Calculated properties

- the Si vacancy on Si/W-terminated C11b WSi2(110), ideal cut: RPBE + transition-state theory with r2SCAN vibrations (remark: the same calculation in r2SCAN missed its lab check on pure metals' adatoms; this ideal face wouldn't be stable in equilibrium; may not be converged with the cell's size) log10 of the surface mass-transport diffusivity δD in cm³/s at 100 °C (along [-110], stoichiometric crystal) -34.7, log10 of the surface mass-transport diffusivity δD in cm³/s at 300 °C (along [-110], stoichiometric crystal) -26.1, log10 of the surface mass-transport diffusivity δD in cm³/s at 400 °C (along [-110], stoichiometric crystal) -23.8